Formula	Symmetry	Case	Functional	Result
wurtzite zinc(II) oxide	-	Li–Cu complex ($\mathrm{Li_{Zn}}$–$\mathrm{Cu_{Zn}}$), net charge 0, S = 1 spin state, roughly Cs-symmetric	DD-PBE0 on HSE06 geometries	spin population summed over all Cu atoms 0.99 electrons; spin population summed over all Li atoms 0.00 electrons; spin population summed over all O atoms 0.97 electrons; spin population summed over all Zn atoms 0.04 electrons
zinc-blende GaP	F-43m	Cu on Ga's site, charge -1, spin 1/2, about C1 symmetry	HSE06	spin population summed over all Cu atoms 0.31 electrons; spin population summed over all Ga atoms 0.09 electrons; spin population summed over all P atoms 0.60 electrons